formula, space group, case, method, remark, result
Mo4S5Se2Te, -, "neutral Te-on-Se antisite (site 2 of 2) in a sheet, 36-atom cell", r²SCAN, doubtful, electron affinity χ 3.81 eV
tetragonal CuW4Ta5, P4/mmm, "(110) slab, 4.5 Å thick layer", SOGGA, doubtful: it includes the strain energy of another functional's geometry, surface energy γ 3.07 J/m²
hexagonal Nb3ZrN4, P-6m2, "(11-20) slab, 7.5 Å thick layer", r2SCAN+D3(BJ)-ATM+SOC, -, work function Φ 3.86 eV
orthorhombic ordered Cd0.5Zn0.5Se0.5Te0.5, I212121, "substitutional Bi on the Se site (site 2 of 2), 1/8 substitution", DFT-LDA, doubtful, net spin magnetisation per cell 0.181 μB; maximum local spin moment 0.057 μB
hexagonal Pb2CrHf6, P-62m, -, OFR2, -, volume per atom 21.0 Å3/atom
cubic BiAuCa, -, "(110) slab, 4.8 Å thick layer", r2SCAN+SOC, doubtful: the gap is so narrow that the bands may be crossed or inverted, calculated lowest direct bandgap 0.107 eV
monoclinic In4La3Mg2, C2/m, "(001) slab, 17.2 Å thick layer", r2SCAN+SOC, -, electronic DOS in a window of about ±0.2 eV centered on the Fermi energy 0.607 states/eV per atom
tetragonal Al2GeTe, I-42d, "(110) slab, 6.3 Å thick layer", PBEsol+D3, doubtful: it includes the strain energy of another functional's geometry, surface energy γ 0.80 J/m²
orthorhombic ordered K0.5Na0.5C, Pnma, "(010) slab, 10.9 Å thick layer", HSE, -, electron affinity χ 0.85 eV
alpha-PbO2, Pbcn, "substitutional Lu on the Pb site, 1/16 substitution", r²SCAN, -, net spin magnetisation per cell 1.021 μB; maximum local spin moment 0.468 μB
trigonal MoTa5N6, P31m, "substitutional As on the N site (next to 5 Ta), 1/18 substitution", GGA-PBEsol, doubtful: two programs disagree under PBEsol, ΔE_sub 6.05 eV
MgZn2O3, P-3m1, "(11-20) surface, 9.0 Å film", DFT-LDA, doubtful: it includes the strain energy of another functional's geometry, surface energy γ 1.99 J/m²